Simulation summary

Calculations on Sr4PtPd5P6 (Immm) with r2SCAN+SOC yield a DOS near EF (about ±0.4 eV) of 0.339 states/eV per atom.
With DFT (PBEsol), we obtain for a neutral vacancy on the Rh sublattice (site 2 of 2) in Rh₂PtAl (I4̄m2, #119) (32-atom cell) a DOS near EF (about ±0.4 eV) of 0.894 states/eV per atom.
Calculations on a neutral B interstitial in Ca₂PtAl₃ (P6₃/mmc, #194) (36-atom cell, from the pure elements) with SOGGA yield a formation energy of 2.0 eV.
With r2SCAN+rVV10, we obtain for a (112̄0)-oriented surface of CoCu₂Al₃ (P3m1, #156) (4.1 Å film) (remark: doubtful: it includes the strain energy of another functional's geometry) a surface formation energy of 1.7 J/m^2.
With PET-OMat-S (machine-learned potential), we obtain for Sc₃Hf₄Zr₄ (Immm, #71) (remark: without LO-TO splitting) a highest phonon wavenumber at q = 0 (without LO–TO splitting) of 172 cm-1.
Calculations on the (110) surface of Ir5Pt (P4/mmm) (7.7 Å film) with HSE06 hybrid DFT yield a work function Φ of 5.7 eV.
With HSE06 hybrid DFT, we obtain for a thin (112̄0)-oriented layer of NiSnBi (about 8 Å thick (on the ordered crystal's own axes), with Pb for the outermost Sn) (remark: doubtful) a DOS near EF (about ±0.2 eV) of 0.380 states/eV per atom.
Calculations on a Sn dopant on a Si site in Hf₃Si₂ (P4/mbm, #127) (1 in 12) with r2SCAN meta-GGA yield a cell length a of 7.055 Å, a cell parameter along the c axis of 3.672 Å, a ⟨d⟩ from the doped site to its 9 NNs of 2.837 Å and a per-atom volume change ΔV/V0 of 1.878 %.
With PBEsol+DMFT, we obtain for a (110)-oriented surface of Ti₂TaIr (P4/mmm, #123) (4.4 Å film) a theoretical band gap Eg of 0.0 eV.
Calculations on ordered GaAs₀.₃₇₅P₀.₁₂₅Sb₀.₅ (R3̄m, #166) with MACE-MPA-0 (machine-learned potential) yield a volume of 21 Å^3/atom.
With rev-vdW-DF2, we obtain for Ag₂In (Pnma, #62) a DOS near EF (about ±0.4 eV) of 0.295 states/eV per atom.
With r2SCAN+D3(BJ)+SOC, we obtain for Sb substituting for Sn in IrSn2 (Fm-3m) (1 in 16) a ΔE_sub of 0.1 eV.
Calculations on a neutral vacancy on the Se sublattice (site 2 of 2) in Pt₃SSe₂Te₃ (Cm, #8) (27-atom cell, from the pure elements) with DFT-LDA (remark: doubtful: it includes the strain energy of another functional's geometry) yield a formation energy of 2.3 eV.
With HSE06 hybrid DFT, we obtain for a C dopant on a N site (site 5 of 8) in ZnN₆ (P1, #1) (1 in 24) a ΔE_sub of 2.0 eV.
With PET-OMat-S (machine-learned potential), we obtain for Ti₃Co₂Ga₃ (P6̄2m, #189) a frequency of the lowest Γ-point optical mode (negative values denote imaginary frequencies) of 128.0 cm-1.
With DFT (PBEsol), we obtain for a neutral Zn antisite on the Ti site (site 2 of 2) in Ti₃Pt₂PdZnIn₂ (Amm2, #38) (27-atom cell, from the pure elements) a formation energy of 1.2 eV.
With r2SCAN meta-GGA, we obtain for LaPd4In2 (I4/mmm) a formation energy per atom of -0.8 eV atom⁻¹.
With r2SCAN+SOC, we obtain for a neutral vacancy on the La sublattice (site 1 of 3) in La₅Si₂Sb (Fmmm, #69) (32-atom cell) (remark: doubtful: the cells may differ in a second way, such as a distortion that only some of them made, so their differences needn't come from the stated change) a DOS near EF (about ±0.4 eV) of 1.083 states/eV per atom.
Calculations on the (110) surface of BeGeN2 (I-42d) (8.9 Å film) with DFT-LDA yield an EA of 4.2 eV.
Calculations on ScWCr₄ (F4̄3m, #216) with MACE-MPA-0 (machine-learned potential) yield a formation energy per atom of 0.1 eV atom⁻¹.
Calculations on a Sb dopant on a Sn site in ordered Sn₀.₁₂₅Si₀.₈₇₅ (I4̄2m, #121) (1 in 4) with r2SCAN meta-GGA yield a cell length a of 5.601 Å, a cell parameter along the c axis of 11.02 Å, a ⟨d⟩ from the doped site to its 4 NNs of 2.605 Å and a per-atom volume change ΔV/V0 of -0.211 %.
With HISS+SOC, we obtain for Ba2SnBi2 (Cc) a theoretical HOMO-LUMO gap of 0.090 eV.
Calculations on a Sn dopant on an In site (site 3 of 3) in Au₅Ag₆In₃ (P3m1, #156) (11.1% Sn) with r2SCAN meta-GGA yield a cell length a of 3.028 Å, a cell parameter along the c axis of 32.97 Å, a ⟨d⟩ from the doped site to its 12 NNs of 3.031 Å and a per-atom volume change ΔV/V0 of 0.537 %.
Calculations on SrCo₂Sb₂ (I4/mmm, #139) with HSE06 hybrid DFT yield a DOS near EF (about ±0.2 eV) of 0.336 states/eV per atom, a spin polarization ratio near the Fermi energy of -34.45 % and a largest local spin magnetic moment μ_spin of 1.792 μ_B.